Simulation summary

MnRh₄ (I4/m) by PET-OMat-S (machine-learned potential) (remark: not the ground state; without LO-TO splitting) -> highest-frequency Γ mode without LO–TO splitting 211 cm^-1
CaIrGaAl (R3m) by r2SCAN meta-GGA -> volume per atom 21 Å^3/atom
SnSi3 (R3m), -0.8% biaxial strain in the (0001) plane by DFT (PBEsol) -> strain energy per atom 1.692 meV atom⁻¹, avg. in-plane stress (+ = tension) -1.345 GPa
Na₃NbSe₄ (I4̄3m) by HSE06 hybrid DFT -> computed minimum direct band gap 2.107 eV, hole eff. mass (directional harmonic avg.) 0.644 mₑ
AgBiOSe (P4/nmm) by optB86b-vdW (remark: doubtful: it includes the strain energy of another functional's geometry) -> heat of formation -0.7 eV/atom
RbMgSbCl6 (P312), on the lattice of RbMgSbBr6 by AM05 -> computed electronic band gap 3.3 eV
MgRh₂Al (P4/mmm) by HISS -> elastic stiffness c13 99.10 GPa, elastic stiffness c33 278.6 GPa, elastic stiffness c44 103.0 GPa, Poisson's ratio ν_H in the Hill approximation 0.249, longitudinal wave velocity of the polycrystalline aggregate 6.264 km s⁻¹, polycrystalline transverse sound velocity 3.623 km s⁻¹
Ti2AlN (P63/mmc), +2% uniaxial strain along [1-100] by DFT (PBEsol) -> min. optical phonon freq. at Γ (imag. as negative) 105.4 cm^-1
La₃YPSbBi₂ (Pm) by HSE06 hybrid DFT -> near-Fermi-level density of states (DOS, window half-width ≈ 0.4 eV) 0.116 states/eV per atom, La₄PSbBi₂–Y₄PSbBi₂ mixing energy (P2/m endmembers as reference) 5.652 meV atom⁻¹
SnGe₆C (P3m1), uniaxial strain ∥ [0001]: +2.25% by r2SCAN meta-GGA -> min. optical phonon freq. at Γ (imag. as negative) 46.47 cm^-1
TiSnPtS6 (R3), at 8 GPa by SCAN+rVV10 -> volume per atom 18 Å^3/atom
ScAuS₂ (P3m1) by RPA@r2SCAN -> heat of formation -1.3 eV/atom
Cs₂Li₄BiSb (Pmm2) by DFT (PBEsol) (remark: doubtful) -> hole eff. mass (directional harmonic avg.) 0.281 mₑ
Y2NS (R3m) by DFT (PBEsol) -> electrical resistivity at 300 K 37 μΩ-cm
hexagonal lanthanum sesquioxide by DFT (PBEsol) -> κ_l,avg (300 K) 3.858 W m⁻¹ K⁻¹, κ_L (⊥ c, 300 K) 3.959 W m⁻¹ K⁻¹, κ_L,c(300 K) 3.656 W m⁻¹ K⁻¹, Tr(κ_L)/3 at 300 K with zero isotopic mass variance 3.859 W m⁻¹ K⁻¹
bulk Janus 3R-MoSSe, biaxial ε_∥ = -0.75%, (0001) plane by PBEsol on HSE06 bands + spin-orbit coupling -> mobility of electrons along the normal to the strained plane at T = 300 K 181.8 cm² V⁻¹ s⁻¹, hole mobility μ_h at 300 K (averaged over directions) 180.1 cm² V⁻¹ s⁻¹, hole mobility at 300 K averaged over directions in the strained plane 217.7 cm² V⁻¹ s⁻¹, μ_p normal to the strained plane at 300 K 105.1 cm² V⁻¹ s⁻¹
Be₂PN₃ (Cmc2₁), uniaxial strain ∥ [001]: +1.5% by r2SCAN meta-GGA -> volume per atom 8 Å^3/atom
MoPtAl₂ (P4/mmm), biaxial ε_∥ = -2%, (001) plane by rev-vdW-DF2 -> near-Fermi-level density of states (DOS, window half-width ≈ 0.2 eV) 0.750 states/eV per atom, Fermi-surface average of v_F 3.022 10⁵ m/s, strain energy per atom 4.386 meV atom⁻¹, avg. in-plane stress (+ = tension) -2.246 GPa
Y₄CNO₂ (I4/mmm) by optB88-vdW -> near-Fermi-level density of states (DOS, window half-width ≈ 0.2 eV) 0.187 states/eV per atom
Ti3In (Pm-3n) by r2SCAN meta-GGA -> near-Fermi-level density of states (DOS, window half-width ≈ 0.2 eV) 1.244 states/eV per atom, G_H 59.03 GPa, E_Hill 151.2 GPa, elastic stiffness c11 212.8 GPa, elastic stiffness c12 66.23 GPa, elastic stiffness c44 51.07 GPa
Cs₄ZnP₂ (R3̄m), biaxial ε_∥ = +0.8%, (0001) plane by HSE06 hybrid DFT -> computed electronic band gap 1.5 eV
Ga2AlNAs2 (I-4m2), at 10 GPa by PET-OMat-S (machine-learned potential) -> volume per atom 17 Å^3/atom
Cu2ZnSiS4 (Pmn21), +1.5% biaxial strain in the (001) plane, other dimensions held by r2SCAN+rVV10 -> computed electronic band gap 1.6 eV; vs measured: unstrained Cu2ZnSiS4 (wurtz-stannite, Pmn21): band gap = 2.97 eV (300 K, indirect)
Mo2H (I41/amd) by DFT (PBEsol) -> near-Fermi-level density of states (DOS, window half-width ≈ 0.4 eV) 0.741 states/eV per atom, G_H 77.01 GPa, E_Hill 210.3 GPa, elastic stiffness c11 386.1 GPa, elastic stiffness c12 219.0 GPa, elastic stiffness c13 179.1 GPa